DFT results

r²SCAN with HSE06 band edges run on YWN3 in C2/c, vacant N site, 8f site at (0.13, 0.24, 0.15), most favorable growth conditions for the defect (remark: further charges may be stable) finished: defect formation energy at mid-gap = 1.32 eV
HSE06 run on Ni(VO)2(PO4)2 in P21/c, (010) surface, ending in O over V, from the bulk band edges finished: CBM depth below vacuum = 5.7 eV
r²SCAN run on Heusler ScNi2Sn(110) surface in Fm-3m, ScNi2Sn termination above ScNi2Sn finished: displacement of surface scandium atoms away from the middle of the slab = 0.09 Å, displacement of surface nickel atoms away from the middle of the slab = -0.18 Å, displacement of surface tin atoms away from the middle of the slab = 0.08 Å
HSE06 run on Al0.891Ga0.109As in F-43m, randomly substituted solid solution finished: computed band gap = 2.1 eV
r²SCAN run on 4H-SiC, F atom occupying a C lattice site finished: metastable E(+3/+2) - E_VBM = 0.76 eV, metastable E(+2/+1) - E_VBM = 0.67 eV
r²SCAN run on TiCoPtZn in F-43m, (111) surface, ending in half a plane of Co over Zn finished: vacuum work function = 4.1 eV
r²SCAN with HSE06 band edges run on yavapaiite-type BaGe(PO4)2, F atom occupying an O lattice site, 4i site at (0.32, 0, 0.88), under the growth conditions most favorable for the defect finished: formation energy E_f of the defect with charge +1 for a Fermi level at the top of the valence band = -2.63 eV, formation energy E_f of the defect with charge 0 for a Fermi level at the top of the valence band = 2.38 eV, formation energy E_f of the defect with charge -1 for a Fermi level at the top of the valence band = 5.93 eV
r²SCAN+rVV10 with HSE06 band edges run on Sr2ZnBiP in P21/m, Sr vacancy, site 2e at 0.19 0.25 0.39 finished: E(0/−1) - E_VBM = 0.01 eV, E_CBM - E(0/−1) = 0.83 eV, E(−1/−2) - E_VBM = 0.03 eV, E_CBM - E(−1/−2) = 0.81 eV
r²SCAN run on ordered NiGe0.5Si0.5 in Pmn2_1, neutral vacant Ge site, Ge-rich finished: formation energy = 1.5 eV
HSE06 run on Sr2MgUO6 in P2_1/c, vacant Sr site finished: E(+1/−2) - E_VBM = 1.15 eV, E_CBM - E(+1/−2) = 2.88 eV
r²SCAN+rVV10 with HSE06 band edges run on LiAlTe2 in I-42d, vacant Al site, under the most favorable growth conditions for the defect finished: formation energy E_f of the defect with charge +2 for a Fermi level at the top of the valence band = 1.34 eV, formation energy E_f of the defect with charge +1 for a Fermi level at the top of the valence band = 1.37 eV, formation energy E_f of the defect with charge -2 for a Fermi level at the top of the valence band = 4.80 eV, formation energy E_f of the defect with charge -3 for a Fermi level at the top of the valence band = 7.06 eV
HSE06 run on zinc blende GaSb in F-43m, Ga antisite on the Sb site complexed with a Be atom occupying a Ga lattice site (remark: Ga_Sb(0) may not be converged) finished: pairing energy (energy released on pairing) for Be_Ga^-1 + Ga_Sb^0 ⇌ (Be_Ga–Ga_Sb)^-1 = 0.14 eV